First-principles data

Task: estimate the PBEsol+D3 result for Au$_2$Ge$_2$MgSr [P$\bar{3}$m1].
Answer: computed energy band gap 0.00 eV

Task: estimate the BLYP result for InNiSn [F$\bar{4}$3m].
Answer: computed energy band gap 0.00 eV

Q: What does HSE06 give for AsNiSc [F$\bar{4}$3m] (-0.5% biaxial strain in the (001) plane)?
A: The computed energy band gap is 0.70 eV.

Task: estimate the HSE06+D3(BJ) result for Zr2SnPtSe8 [P3m1] (+1% biaxial strain in the (0001) plane).
Answer: computed energy band gap 0.21 eV

Q: What does GW (G0W0@r2SCAN) give for O$_3$Sr$_2$Zn [Pnma]?
A: The computed energy band gap is 4.47 eV.

Task: estimate the SCAN+rVV10 result for Rh$_6$VW [P4/mmm].
Answer: computed energy band gap 0.00 eV

Q: What does r2SCANh give for Cd$_3$Se$_4$Zn [P$\bar{4}$3m]?
A: The computed energy band gap is 1.75 eV.

Task: estimate the M06-SX result for chalcopyrite N$_2$SnZn [I$\bar{4}$2d].
Answer: computed energy band gap 1.60 eV